Calculated properties

## Mo substituting for Ta in amorphous Ta4N5, avg. over sites
DFT-r2SCAN results
remark: not checked against measurements; a learned potential made the glass; sites were chosen for an easy hop of the host's atom
binding energy to a neighbouring Ta vacancy (positive if they attract): -0.37 eV

## aluminium nitride (space group P63mc), decohesion at a (10-10) layer of scandium atoms substituting for aluminum, wurtzite-type, 1 Sc per 4 planar primitive cells (1.62 at./nm²), electrically neutral cell, fracture through the 1.79 Å gap between atomic planes, Al and N in the outermost layer of each face
PBEsol on rescaled r²SCAN geometries results
remark: not checked against measurements
change in the rigid work of separation per Sc atom (from the pure crystal's): -0.81 eV
peak traction (in rigid separation, estimated at r2SCAN's peak opening): 40.3 GPa
relative change in the peak traction (from the pure crystal's, estimated at r2SCAN's peak opening): -4.2 %

## amorphous In-Ga-Zn-O (In:Ga:Zn = 2:1:2), O atom (bonded to 3 In and 1 Zn at 2.10 to 2.28 Å), undefected host, quenched structure no. 4
LAK on r²SCAN geometries results
remark: such values missed their lab check; a learned potential made the glass
quadrupole coupling C_Q of ¹⁷O: 3.56 MHz

## amorphous In-Ga-Zn-O (In:Ga:Zn = 2:1:1), Zn atom (bonded to 4 O; 3.11 Å from the defect) at interstitial H (charge +1; as a hydroxyl; nearest metals Zn at 2.3 Å, Zn at 2.3 Å, In at 2.6 Å, Ga at 2.8 Å and In at 3.0 Å)
DFT-r2SCAN results
remark: not checked against measurements; a learned potential made the glass; without the cell's charged background, about 0.2 eV higher per unit of positive charge; with the core hole its sign may differ
initial-state Zn 1s binding-energy shift (relative to its element's mean in the defect-free film): 0.25 eV
initial-state Zn 1s binding-energy shift (relative to the same atom without the defect): 0.06 eV

## hydrogen-terminated silicon (111) with one Si-H bond per top-layer atom, etch step (*Si)GeHCl2 + HF(g) + H2O(g) → *SiH + GeHCl2F(g) + H2O(g) (HF breaking the last Ge-Si back bond, with H2O as the proton's relay), in-plane cell area of 1.15 nm²
transition-state theory on RPBE//r²SCAN+rVV10 results
remark: r2SCAN+rVV10 missed its lab check on barriers
log10 of the rate constant of crossing the barrier in s⁻¹ (from the adsorbed state, 25 °C): -25.8
log10 of the rate constant of crossing the barrier in s⁻¹ (from the adsorbed state, 250 °C): -10.1

## Ir thermal ALD on Ir(111) with Ir(C2H4)2(acac) as precursor and H2O2 as co-reactant, doses: 10 Pa for 2 s then 100 Pa for 10 s, with 5 s purges, acac: acetylacetonate
a mean-field microkinetic model on rev-vdW-DF2 (worse than guessing on published processes) results
remark: this model missed its lab check; the model has no sink for the precursor's carbon, so any that stays limits growth; no sign that the precursor is stable; the precursor may go on decomposing, so the real window may end far lower; the film may be impure; near this end, the outcome rests on a by-product's vapour pressure, which is very unsure
highest temperature of the ALD window (scanned from 50 to 400 °C): 350 °C

## amorphous In-Ga-Zn-O (In:Ga:Zn = 5:1:6), In atom (bonded to 6 O at 2.07 to 2.35 Å), undefected host, quenched structure no. 2
DFT-r2SCAN results
remark: such values missed their lab check, which had only other elements; a learned potential made the glass
quadrupole coupling C_Q of ¹¹⁵In: -218 MHz
field-gradient asymmetry η: 0.86

## the gas-phase dissociative electron attachment e⁻ + ReO2F2 → ReO2F⁻ + F
PBE0-D3(BJ)//ωB97X-D3(BJ) results
remark: not checked against measurements
thermochemical threshold energy at 0 K: 2.08 eV

## an isolated pair of neutral Na and In atoms, lowest electronic state found, the interaction energy over the bare nuclei's repulsion
scalar-relativistic r²SCAN results
remark: not checked against measurements
screening function (1.1 Å apart): 0.00872
screening function (1.2 Å apart): 0.00614
screening function (1.3 Å apart): 0.00438
screening function (1.4 Å apart): 0.00318
screening function (1.5 Å apart): 0.00234
screening function (1.6 Å apart): 0.00175

## amorphous In-Ga-Zn-O (In:Ga:Zn = 1:4:1), H atom (neighbours Ga at 1.53 Å (which has 4 O); nearest O at 2.70 and 2.73 Å; H at 2.10 Å) at an O vacancy holding two H (charge 0; as two H on metals; the missing O was bonded to 1 In and 2 Ga; nearest metals Ga at 2.1 Å, Ga at 2.4 Å, In at 2.5 Å, Ga at 2.9 Å and Ga at 3.3 Å)
LAK on r²SCAN geometries results
remark: such values missed their lab check, which had only other elements; a learned potential made the glass
quadrupole coupling C_Q of ²H: 0.087 MHz
field-gradient asymmetry η: 0.05

## gaseous SiF2, name: silicon difluoride
binary-encounter-Bethe (BEB) theory on Hartree-Fock orbitals with an ωB97M-V threshold results
peak total electron-impact ionization cross section: 4.47 Å²

## bare W(110), reaction [C4H10O3Si]H* + MoCl5 → [C4H10O3Si]MoCl4* + HCl at a full inhibitor layer of butyltrihydroxysilane (bound by Si(nBu)(OH)3 → SiC4H11O3* + ½ H2; 5.4 per nm²), less one molecule per cell,, 1.48 nm² cell, gas at 10 Pa
transition-state theory on r²SCAN+rVV10 results
remark: not checked against measurements; an unconfirmed saddle; each molecule is taken to wait as the bound ion; the reference layer relaxed to a lower form; with estimated vibrations
log10 of the reaction probability per collision (400 °C): 0.0

## amorphous SiO2 surface with an OH density of 4.1 nm⁻², reaction O-H* + Ru(EtCp)2 → O-Ru(EtCp)* + EtCpH (Ru(EtCp)2 = bis(ethylcyclopentadienyl)ruthenium) at a full inhibitor layer of acetic acid (bound by AcOH + OH* → C2H3O2* + H2O; 3.4 per nm²), less one molecule per cell,, 1.45 nm² slab cell, gas phase at 10 Pa
transition-state theory on r²SCAN+rVV10 results
remark: not checked against measurements; one patch of a glass that a learned potential made; the slab has a lower form; with estimated vibrations
log10 of the net rate per site in s⁻¹, ignoring competing reactions (150 °C): -19.8
log10 of the net rate per site in s⁻¹, ignoring competing reactions (250 °C): -16.4
log10 of the net rate per site in s⁻¹, ignoring competing reactions (350 °C): -14.2

## amorphous Ga-Zn oxide (Ga:Zn = 1:2), O atom (bonded to 1 Ga and 2 Zn; 3.62 Å from the defect) at an O vacancy (charge +2; the missing O was bonded to 4 Zn; nearest metals Zn at 2.2 Å, Zn at 2.6 Å, Zn at 3.0 Å, Ga at 3.1 Å and Zn at 3.2 Å)
DFT-r2SCAN results
remark: such values missed their lab check; a learned potential made the glass
quadrupole coupling C_Q of ¹⁷O: 4.40 MHz
field-gradient asymmetry η: 0.87

## pyrite-type rhodium diselenide, geometry optimized at the r²SCAN level
HSE06 + Boltzmann transport with a constant relaxation time results
remark: the same calculation in r2SCAN missed its lab check on Hall coefficients for a constant mean free path
ordinary weak-field Hall coefficient at 295 K (negative if electron-like): -2.73 ×10⁻¹⁰ m³/C

## amorphous In-Ga-Zn-O (In:Ga:Zn = 1:3:6), Ga atom (bonded to 4 O; 3.65 Å from the defect) at an O vacancy (charge 0; the missing O was bonded to 1 Ga and 3 Zn; nearest metals Zn at 1.5 Å, Ga at 1.5 Å, Zn at 2.0 Å, Zn at 2.3 Å and Zn at 3.4 Å)
LAK on r²SCAN geometries results
remark: such values missed their lab check; a learned potential made the glass
quadrupole coupling C_Q of ⁷¹Ga: -15.1 MHz

## amorphous InGaZnO4 of low density (4.75 g/cm³), O atom (bonded to 2 Ga and 1 Zn; 3.22 Å from the defect) at interstitial H (charge +1; as a hydroxyl; nearest metals In at 2.6 Å, In at 2.6 Å, Zn at 3.7 Å, Zn at 3.7 Å and Zn at 3.8 Å)
HSE06 on r²SCAN geometries results
remark: such values missed their lab check; a learned potential made the glass
quadrupole coupling C_Q of ¹⁷O: -4.94 MHz

## Pt(111) (clean surface), reaction HfCp2Me2 → C12H15Hf* + H* (by C-H scission; HfCp2Me2 = bis(cyclopentadienyl)dimethylhafnium), supercell area of 1.07 nm²
optB88-vdW//r²SCAN+rVV10 results
remark: not checked against measurements; its electronic state is in doubt
reaction energy (from the separated reactants to the adsorbed products): -1.97 eV

## the reaction HN(CH3)2* → N(CH3)2* + H* on Si-terminated CoSi2(111)
r²SCAN+rVV10//rev-vdW-DF2 results
remark: not checked against measurements
reaction energy (each species adsorbed separately): -0.17 eV

## HCO* → CO* + H* on the N-terminated ε-TaN(10-11) surface
RPBE//rev-vdW-DF2 results
remark: the saddle has no imaginary mode on a rigid slab; the barrier may be too low, as DFT didn't follow the whole path
activation barrier from the adsorbed reactant: 1.21 eV

## gallium monoarsenide (space group F-43m), Sb_Ga at the (111) intrinsic stacking fault, net charge 0 e
r²SCAN (VASP) results
Bader charge of Sb (on the site nearest the fault plane): 0.6 e
shortest Sb-As distance (on the site nearest the fault plane): 2.751 Å
displacement of Sb off its site (on the site nearest the fault plane): 0.05 Å
Bader charge of Sb (far from the fault): 0.6 e
shortest Sb-As distance (far from the fault): 2.737 Å
displacement of Sb off its site (far from the fault): 0.04 Å

## gas-phase ion-pair process e⁻ + BCl(OH)2 → BCl(OH)⁺ + OH⁻ + e⁻
PBE0-D3(BJ)//ωB97X-D3(BJ) results
remark: not checked against measurements
thermochemical threshold energy at 0 K: 11.69 eV

## Ru substituting for Ti in amorphous TiSi, avg. over sites
PBEsol on r²SCAN geometries results
remark: not checked against measurements; a learned potential made the glass; some hops differ from the host atom's; sites were chosen for an easy hop of the host's atom
binding energy to a neighbouring Ti vacancy (positive if they attract): -0.12 eV
activation energy of the vacancy hop relative to Ti's own (barrier difference less binding): 0.16 eV

## gaseous Ti(NMe2)2, name: bis(dimethylamido)titanium
ωB97M-V//ωB97X-D3(BJ) results
remark: not checked against measurements; spin-contaminated
vertical electron affinity: 0.27 eV